{"compound": "Sc₆SbAs₃P₂", "space_group": "C2/m", "method": "r2SCAN meta-GGA", "remark": "metallic, and in good metals electrons carry most of the heat", "Pugh's ductility index (B/G)": 1.56, "compressional wave velocity [km/s]": 6.08, "transverse elastic wave velocity v_t [km/s]": 3.58, "v_m [km/s]": 3.96, "Debye temperature [K]": 430, "minimum lattice thermal conductivity [W m⁻¹ K⁻¹]": 0.98}
{"compound": "Cu₁₂ZnAl₃", "space_group": "P4/mmm", "method": "r2SCAN meta-GGA", "bulk modulus K [GPa]": 150}
{"compound": "Ba2Te2Se5", "space_group": "Imma", "method": "r2SCAN+rVV10", "worst-axis resistivity scaling figure of merit ρ_0 × λ [×10⁻¹⁶ Ω m²]": 54.5}
{"compound": "RbK₆NaO", "space_group": "P1", "method": "r2SCAN meta-GGA", "electronic density of states at the Fermi level N(E_F) [per eV per atom]": 0.54}